| crystal | symmetry | method | result |
|---|---|---|---|
| ScIrO4 | P21/c | DFT-r2SCAN | spacing between the uppermost valence band and the next one of like spin 0.00 eV |
| ScCrI6 | P-31m | r2SCAN+U+rVV10 | spacing between the uppermost valence band and the next one of like spin 0.08 eV |
| NaGdPo2 | R-3m | r2SCAN+rVV10 | spacing between the uppermost valence band and the next one of like spin 0.00 eV |
| Tl3LaNp2S6 | C2/m | r2SCAN+rVV10 | spacing between the uppermost valence band and the next one of like spin 0.01 eV |
| Sr2FeF6 | P21/c | r2SCAN+U | spacing between the uppermost valence band and the next one of like spin 0.00 eV; energy spacing ΔE between the α- and β-spin valence-band tops 1.53 eV |
| Ac2CuOsO8 | P-1 | DFT-r2SCAN | spacing between the uppermost valence band and the next one of like spin 0.68 eV |
| KCrTeO6 | P312 | DFT-r2SCAN | spacing between the uppermost valence band and the next one of like spin 0.88 eV |
| TcO2 | P21/c | DFT-r2SCAN | spacing between the uppermost valence band and the next one of like spin 0.00 eV |
| CsLaCo2Br8 | R-3 | r2SCAN+U+rVV10 | spacing between the uppermost valence band and the next one of like spin 0.01 eV |
| RbNa2NiO2 | I4/mmm | DFT-r2SCAN | spacing between the uppermost valence band and the next one of like spin 0.50 eV |
| Sr5RhCl5 | C2/m | r2SCAN+rVV10 | spacing between the uppermost valence band and the next one of like spin 0.04 eV |
| K2AmTe3O12 | R-3m | DFT-r2SCAN | spacing between the uppermost valence band and the next one of like spin 0.00 eV |
| Rb5CoO2Se | P4/mmm | r2SCAN+rVV10 | spacing between the uppermost valence band and the next one of like spin 0.02 eV |
| NpOCl4 | I4/m | r2SCAN+rVV10 | spacing between the uppermost valence band and the next one of like spin 0.05 eV |
| Rb2CuBr4 | P4/mmm | r2SCAN+rVV10 | spacing between the uppermost valence band and the next one of like spin 0.48 eV |
| AgCoPaO4 | Imma | r2SCAN+U | spacing between the uppermost valence band and the next one of like spin 0.00 eV |